r2SCAN gives Cs3Ca2F7 in I4/mmm a ρ of 4.19 g cm⁻³, a decomposition energy ΔE_d (compound minus competing phases) of 0 meV per atom and a cohesive energy per atom of 4.63 eV atom⁻¹.